First-principles data

Task: estimate the r²SCAN result for the rhenium silicide Re2Si [No. 63].
Answer: crystal density 16.32 g/cm³, E_compound − E_competing phases 125 meV atom⁻¹, cohesive energy Ec 6.71 eV/atom and DOS(EF) 0.59 per eV per atom

Q: What does r2SCAN+rVV10 give for IrAsS3 [Pnma]?
A: The crystal density is 6.51 g/cm³, the E_compound − E_competing phases is 74 meV atom⁻¹ and the cohesive energy Ec is 4.34 eV/atom.